crystal  symmetry  system  method  remark  isotropic ⁴⁵Sc hyperfine coupling a [MHz]  axial ⁴⁵Sc hyperfine coupling b (A∥ = a + 2b) [MHz]
Si2N2O  Cmc21  Sc on Si's site, charge +1, spin 1, about C1 symmetry, nucleus: Sc with 1 O at 1.85 Å and 4 N at 1.97 to 2.87 Å, part of the defect, 2.17 Å from the atom with the most spin  DD-PBE0 on HSE06 geometries  transition-metal guests' couplings missed their lab check  -17.9  1.22
monoclinic ZrO2  -  Ta_{Zr}–Sc_{Zr}, charge -1, spin 1/2, about C1 symmetry, nucleus: Sc with 7 O at 2.07 to 2.36 Å, part of the defect, 3.27 Å from the atom with the most spin  HSE06  transition-metal guests' couplings missed their lab check  4.62  0.60
4H-SiC  P63mc, No. 186  Sc_{Si}–Be_{Si}, 4H polytype, charge 0, spin 1/2, on the quasi-cubic site of Si and the quasi-cubic site of Si, about C1 symmetry, nucleus: Sc with 5 C at 2.12 to 2.91 Å, part of the defect, 3.79 Å from the atom with the most spin  r2SCAN on HSE06 geometries  transition-metal guests' couplings missed their lab check  20.4  11.3
HfZrO4  Pc  Sc on Hf's site next to Ta on Hf's site, polar orthorhombic phase, Hf and Zr in alternate (001) planes, charge -1, spin 1/2, about C1 symmetry, nucleus: Sc with 7 O at 2.07 to 2.39 Å, part of the defect, 3.52 Å from the atom with the most spin  r2SCAN on HSE06 geometries  transition-metal guests' couplings missed their lab check  -0.72  0.23